- Cu2Al9 (space group P21/c): DFT-PBEsol electronic DOS in a window of about ±0.4 eV centered on the Fermi energy 0.345 states/eV per atom
- Fe3Si (space group Fm-3m): DFT-r2SCAN theoretical band gap 0.00 eV; vs expt.: band gap = 0 eV (metallic, no gap)
- CuAl2Se4 (space group R-3m): r²SCAN+D3(BJ) density ρ 4.572 g/cm^3, mean nearest-neighbour (NN) spacing 2.384 Å, lattice constant a 3.765 Å, ⟨d⟩ from the Cu site to its 6 NNs 2.541 Å
- Ag2Sn3Pb (space group Pn-3m), on the lattice of Cu2Sn3Pb: DFT-r2SCAN mean nearest-neighbour (NN) spacing 2.814 Å, ⟨d⟩ from the Ag site to its 8 NNs 2.814 Å
- AuAgNi6In4 (space group P3m1): MACE-MPA-0 (machine-learned potential) softest optical mode frequency at q = 0 (negative if unstable) 21.09 cm⁻¹
- ordered CoSe0.5S0.5 (space group P-3m1): DFT-HSE06 electronic DOS in a window of about ±0.4 eV centered on the Fermi energy 0.395 states/eV per atom
- Y2Zn2In (space group P4/mbm): PET-OMAD-S (machine-learned potential) softest optical mode frequency at q = 0 (negative if unstable) 68.50 cm⁻¹
- Hf4Si2CP (space group P-3m1): DFT-PBEsol E_form -0.85 eV per atom